## rhombohedral AlLaO3, Vac_O defect, most stable geometry for each charge state
DD-r²SCAN results
remark: not checked against measurements
trap level E_t − E_v (+1/0): 4.48 eV

## substrate-free 1L 2H-MoSe2 containing an intralayer Cr interstitial
dielectric-dependent range-separated hybrid r²SCAN results
remark: the same atoms are lower as another defect; such values missed their lab check
trap level E_t − E_v (0/−1): 1.91 eV
trap depth E_c − E_t (0/−1): 0.52 eV
position of the 0/-1 defect transition level relative to E_vac: -4.07 eV

## wurtzite BeO (P63mc), interstitial Co
G0W0@r²SCAN + r²SCAN relaxation energies results
remark: a lower state may be missing; less sure for a partly filled d or f shell; an unsure finite-size correction; a charge may not be stable; the host's gap may be too narrow; not converged with the cell's size; not checked against measurements
trap level E_t − E_v (−2/−3): 9.91 eV

## N on S's site beside N on S's site in the same plane in free-standing monolayer 2H-MoS2
dielectric-dependent range-separated hybrid r²SCAN results
remark: such values missed their lab check
trap level E_t − E_v (+1/0): 0.23 eV
trap depth E_c − E_t (+1/0): 2.52 eV
position of the +1/0 defect transition level relative to E_vac: -6.43 eV
trap level E_t − E_v (0/−1): 1.46 eV
trap depth E_c − E_t (0/−1): 1.29 eV
position of the 0/-1 defect transition level relative to E_vac: -5.20 eV

## beta-Si3N4, As_Si defect, spin-polarized, total moment 1 μB at charge state 0 and 0 μB at charge state -1, not the lowest-energy structure but a metastable one at charge state -1
DFT-HSE06 results
remark: one charge is never the lowest (negative U)
trap level E_t − E_v (0/−1): 3.43 eV
trap depth E_c − E_t (0/−1): 2.34 eV

## zinc-blende AlP (F-43m), interstitial O
DFT-HSE06 results
remark: a lower state may be missing; this method missed its lab check
trap level E_t − E_v (0/−2): 1.73 eV
trap depth E_c − E_t (0/−2): 0.55 eV

## α-quartz SiO2, Ag_i defect, total magnetization (μB): 1 for q = +2, 0 for q = +1
DFT-r2SCAN results
remark: one charge would lose its carrier to a band; this method missed its lab check
trap level E_t − E_v (+2/+1): -0.39 eV
trap depth E_c − E_t (+2/+1): 7.00 eV

## free-standing 1T-SnS2 ML with CH in place of one S atom
r²SCAN+rVV10 results
remark: one charge is never the lowest in HSE06 (negative U); such values missed their lab check
trap level E_t − E_v (+1/0): 0.80 eV
trap depth E_c − E_t (+1/0): 1.15 eV
position of the +1/0 defect transition level relative to E_vac: -6.31 eV
trap level E_t − E_v (0/−1): 0.76 eV
trap depth E_c − E_t (0/−1): 1.19 eV
position of the 0/-1 defect transition level relative to E_vac: -6.35 eV

## α-GaN, Ge_Ga–H_i complex, spin-polarized, total moment 1 μB at charge state +1 and 0 μB at charge state 0, not the lowest-energy structure but a metastable one at charge state 0
DFT-HSE06 results
remark: one charge is never the lowest (negative U); the pair isn't bound at some charges
trap level E_t − E_v (+1/0): 2.46 eV
trap depth E_c − E_t (+1/0): 0.75 eV

## monoclinic HfO2 (P21/c), F on O's site next to a vacancy of O, on the O site with 4 Hf neighbours at a mean 2.20 Å and the O site with 3 Hf neighbours at a mean 2.08 Å, net spin 0 μB at charge -1 and 1 μB at charge -2
DD-r²SCAN results
trap level E_t − E_v (−1/−2): 6.09 eV
trap depth E_c − E_t (−1/−2): 0.49 eV

## alpha-quartz GeO2, As_i defect
DFT-HSE06 results
remark: a lower state may be missing; a charge may not be stable; an unsure finite-size correction; the carriers may be the host's own; the host's gap may be too narrow; this method missed its lab check
trap level E_t − E_v (+5/+3): 0.29 eV
trap depth E_c − E_t (+5/+3): 5.57 eV

## vacancy–substitutional complex V_S–Cr_W in a freestanding 2H-WS2 sheet
r²SCAN+rVV10 + SOC results
remark: such values missed their lab check
trap level E_t − E_v (+1/0): -0.43 eV
trap depth E_c − E_t (+1/0): 2.14 eV
position of the +1/0 defect transition level relative to E_vac: -6.15 eV
trap level E_t − E_v (0/−1): 0.80 eV
trap depth E_c − E_t (0/−1): 0.91 eV
position of the 0/-1 defect transition level relative to E_vac: -4.92 eV

## monoclinic ZrO2, C_O–C_O complex, most stable geometry for each charge state
DD-r²SCAN results
remark: its two charges lie on unlike sites or axes; not checked against measurements
trap level E_t − E_v (+1/0): 4.18 eV
pressure coefficient of the (+1/0) transition level relative to the valence band maximum: 46 meV/GPa
pressure derivative of the (+1/0) level depth below the conduction-band minimum: -44 meV/GPa

## sinoite (Si2ON2), Mo_i defect
G0W0@r²SCAN + r²SCAN relaxation energies results
remark: a lower state may be missing; less sure for a partly filled d or f shell; an unsure finite-size correction; a charge may not be stable; the host's gap may be too narrow; not converged with the cell's size; not checked against measurements
trap level E_t − E_v (−2/−3): 6.21 eV

## ordered InAs0.25P0.75 (P-43m), B_i defect, alloy with an ordered atomic arrangement
r²SCAN+rVV10 with HSE06 band edges results
remark: a lower state may be missing
trap level E_t − E_v (+1/0): 1.08 eV
trap depth E_c − E_t (+1/0): 0.06 eV

## N on O's site in amorphous InGaZnO4, at an O site originally bonded to In at 2.06 Å, Zn at 2.16 Å, In at 2.21 Å, In at 2.24 Å
DFT-r2SCAN results
remark: a learned potential made the glass; not checked against measurements, and a related check on crystals missed; one site in one model; includes a lasting rearrangement of the glass
trap level E_t − E_v (+1/−1): 0.33 eV

## diamond cubic Si (Fd-3m), Ga on Si's site next to interstitial Mn, in its lowest form at each charge
DFT-r2SCAN results
trap level E_t − E_v (+1/0): 0.47 eV
pressure coefficient of the (+1/0) transition level relative to the valence band maximum: -20 meV/GPa
pressure derivative of the (+1/0) level depth below the conduction-band minimum: 2 meV/GPa

## wurtzite AlN (P63mc), Pt_Al defect
G0W0@r²SCAN + r²SCAN relaxation energies results
remark: spin-orbit coupling matters here, and is left out; less sure for a partly filled d or f shell; an unsure finite-size correction; the host's gap may be too narrow; not converged with the cell's size; not checked against measurements
trap level E_t − E_v (−2/−3): 4.63 eV

## 3C-SiC (F-43m), N_i defect
DD-RSH-CAM results
remark: a lower state may be missing; this method missed its lab check
trap level E_t − E_v (+2/+1): 0.62 eV
trap depth E_c − E_t (+2/+1): 1.82 eV
trap level E_t − E_v (+1/0): 1.29 eV
trap depth E_c − E_t (+1/0): 1.15 eV

## S_ad on free-standing ML GaS
DFT-HSE06 results
remark: the defect holds the carrier little better than the perfect sheet does; the same atoms are lower as another defect; a charge is only barely stable; such values missed their lab check
trap level E_t − E_v (−1/−2): 3.77 eV
trap depth E_c − E_t (−1/−2): -0.53 eV
position of the -1/-2 defect transition level relative to E_vac: -3.01 eV

## interstitially incorporated In in amorphous Al2O3, lowest-energy site per supercell, averaged over supercells
r²SCAN+rVV10 on r²SCAN geometries results
remark: not checked against measurements; a learned potential made the glass
trap level E_t − E_v (+3/+1): 1.75 eV
trap level E_t − E_v (+1/0): 3.63 eV

## free-standing phosphorene monolayer with S at one P site
dielectric-dependent range-separated hybrid r²SCAN results
remark: such values missed their lab check
trap level E_t − E_v (+1/0): 0.54 eV
trap depth E_c − E_t (+1/0): 1.62 eV
position of the +1/0 defect transition level relative to E_vac: -5.22 eV
trap level E_t − E_v (0/−1): 1.79 eV
trap depth E_c − E_t (0/−1): 0.36 eV
position of the 0/-1 defect transition level relative to E_vac: -3.97 eV

## zinc-blende GaAs, Rh_Ga defect
DD-RSH-CAM results
remark: spin-orbit coupling matters here, and is left out; less sure for a partly filled d or f shell
trap level E_t − E_v (+1/0): 0.40 eV
trap depth E_c − E_t (+1/0): 1.18 eV
trap level E_t − E_v (0/−1): 0.82 eV
trap depth E_c − E_t (0/−1): 0.75 eV

## alpha-Al2O3 (R-3c), Li on Al's site, in its lowest form at each charge
HSEsol results
remark: not checked against measurements
trap level E_t − E_v (−1/−2): 1.42 eV
pressure coefficient of the (-1/-2) transition level relative to the valence band maximum: 3 meV/GPa
pressure derivative of the (-1/-2) level depth below the conduction-band minimum: 47 meV/GPa